Computed values

intermediate in the aqueous cleavage of the Si-Si bond of SiF-Si under the dimer of a nine-atom cage cut from Si(100) and capped with H (a cluster model of silicon) by HF, 3 further explicit waters, etchant at 1 mol/L, associative path; at this point: adduct by ωB97M-V/SMD//B3LYP-D4 → Si–Si(leaving group) Wiberg bond index 0.82, partial charge on the central Si from IAO population analysis 0.79 e, IAO charge on the leaving Si 0.08 e
the first transition state in the aqueous cleavage of the Si-Si bond of Si(SiH3)(SnH3)(OH)-SiH3 (a cluster model of SiGeSn) by F⁻, 3 further explicit waters, etchant at 1 mol/L, associative path; at this point: Si-F forms by ωB97M-V/SMD//B3LYP-D4 → Si–Si(leaving group) Wiberg bond index 0.94, partial charge on the central Si from IAO population analysis 0.62 e, IAO charge on the leaving Si 0.36 e, Wiberg bond order of the Si–F bond being formed 0.17
SiH₂(OH)-Si(SiH₃)₃ in an aqueous medium, before reaction begins at the bond denoted by the dash by ωB97M-V/SMD//B3LYP-D4 → Si–Si(leaving group) Wiberg bond index 0.96, partial charge on the central Si from IAO population analysis 0.90 e, IAO charge on the leaving Si -0.23 e, HOMO level -9.664 eV, LUMO energy (may be a diffuse state) 0.653 eV
intermediate in the aqueous oxidation of the Si-Si bond of SiH2(OH)-SiH3 (a cluster model of silicon) by peracetic acid, 3 further explicit waters, etchant at 1 mol/L, multistep oxidation; at this point: adduct by ωB97M-V/SMD//B3LYP-D4 → Si–Si(leaving group) Wiberg bond index 0.89, partial charge on the central Si from IAO population analysis 0.93 e, IAO charge on the leaving Si 0.30 e